With optPBE-vdW, we obtain for orthorhombic Sc₇V₂Te₂ [Imm2] (remark: doubtful: it includes the strain energy of another functional's geometry) an energy of formation of -0.27 eV per atom.
With MACE-MPA-0 (machine-learned potential), we obtain for orthorhombic Na₂CuSbS₄ [Amm2] (+1.5% (001) biaxial strain) (remark: doubtful: it relaxed to a cell whose proportions differ from the given one's by over 8%) an energy relative to the unstrained cell of 1.034 meV/atom and a mean in-plane stress, positive in tension of 0.454 GPa.
With r²SCAN+D3(BJ), we obtain for Hf3Zr2TiAg6 [Cmm2] a density of states within about 0.4 eV of the Fermi level of 0.518 states/eV per atom.
With rVV10, we obtain for tetragonal Nb₅Te₂ [I4/mmm] a lowest optical phonon at the zone centre (negative if imaginary) of 21.56 cm⁻¹.